Calculated properties

compound, case, method, remark, NQCC C_Q for ²H [MHz], asymmetry parameter of the nuclear quadrupole interaction
amorphous In-Zn oxide (In:Zn = 1:2), "H atom (of a hydroxyl; nearest O at 0.965 and 2.73 Å; its O has Zn at 2.05 Å (which has 4 O), In at 2.14 Å (5 O)) at interstitial H (charge -1; as a hydroxyl; nearest metals Zn at 2.7 Å, In at 2.7 Å, Zn at 2.8 Å, Zn at 3.1 Å and Zn at 3.1 Å)", HSE06 on r²SCAN geometries, "such values missed their lab check, which had only other elements; a learned potential made the glass; it may ionize in a larger cell; metals trap two of the electrons, and in HSE06 such forms are almost never as stable as charge +1; includes a lasting rearrangement of the glass", 0.312, 0.05
amorphous oxide with a metal composition of In:Ga:Zn = 2:3:1, "H atom (of a hydroxyl; nearest O at 0.988 and 1.89 Å; its O has Ga at 1.88 Å (which has 4 O), In at 2.15 Å (6 O)) at interstitial H (charge +1; as a hydroxyl; nearest metals Ga at 2.4 Å, In at 2.5 Å, Ga at 2.5 Å, Ga at 2.8 Å and Ga at 3.0 Å)", r2SCAN, "such values missed their lab check, which had only other elements; a learned potential made the glass; includes a lasting rearrangement of the glass", 0.223, 0.06